Within DFT-PBEsol, ordered Mg0.5Cd0.5Te (P4/mmm, no. 123) is found to have a B0 of 54 GPa. Within DFT-PBEsol, CoCuAs (F-43m, no. 216) is found to have a B0 of 157 GPa. Within DFT-r2SCAN, Ca2Ti2O5 (P4/mmm) (on the lattice of Sr2Ti2O5) is found to have a B0 of 112 GPa. Within EAM (force field), Zr3Co2Cu (P4/mmm, no. 123) is found to have a B0 of 126 GPa. Within PET-OMat-S (machine-learned potential), Ag2FeCuP2O8 (P-4, no. 81) (lattice parameters set to Ag2FeCuAs2O8 values) (remark: doubtful: it relaxed to a cell whose proportions differ from the given one's by over 8%) is found to have a B0 of 39 GPa. Within SevenNet-0 (machine-learned potential), Cu2GeSeTe2 (Cmc21, no. 36) is found to have a B0 of 47 GPa. CdCrRh2 (P4/mmm, no. 123) was studied in PET-OMat-S (machine-learned potential), where its B0 equals 111 GPa. Mg5Pd4Fe (P4/mmm, no. 123) was studied in MACE-MPA-0 (machine-learned potential) (remark: doubtful: it relaxed to a cell whose proportions differ from the given one's by over 8%), where its B0 equals 82 GPa. Within DFT-r2SCAN, V10Fe (C2/m, no. 12) is found to have a B0 of 204 GPa. Within PET-OMat-S (machine-learned potential), Cs3OsO4 (I4/mmm, no. 139) is found to have a B0 of 28 GPa. monoclinic palladium diselenide was studied in rVV10, where its B0 equals 54 GPa. LaRuCrSi2 (I-4m2, no. 119) was studied in PET-OMat-S (machine-learned potential), where its B0 equals 111 GPa. Within DFT-HSE06, ScRuC2 (P4/nmm, no. 129) (lattice parameters set to ScFeC2 values) is found to have a B0 of 304 GPa. Y3P2 (R-3m, no. 166) was studied in DFT-PBEsol, where its B0 equals 62 GPa. Within PET-OMat-S (machine-learned potential), Ti4CoGa3 (Pmm2, no. 25) is found to have a B0 of 123 GPa. Mn4IrRhSi2 (P-4m2, no. 115) was studied in PET-OMat-S (machine-learned potential), where its B0 equals 256 GPa. Within DFT-PBEsol, FePdCu2 (I-4m2, no. 119) is found to have a B0 of 180 GPa. Within DFT-PBEsol, TiSi3C4 (Amm2, no. 38) is found to have a B0 of 203 GPa. C26H16Te2 (P21/c, no. 14) was studied in rVV10, where its B0 equals 15 GPa. Hf4O (Pm-3m, no. 221) was studied in DFT-PBEsol, where its B0 equals 153 GPa. Within DFT-r2SCAN, VMo8 (I4/mmm, no. 139) is found to have a B0 of 265 GPa. Within PET-OMat-S (machine-learned potential), BaMgCdGa2 (F222, no. 22) is found to have a B0 of 37 GPa. Within PET-OMat-S (machine-learned potential), CoMn7B4 (Amm2) is found to have a B0 of 219 GPa. Cd5CrNi2O8 (P4/mmm) was studied in DFT-PBEsol, where its B0 equals 146 GPa.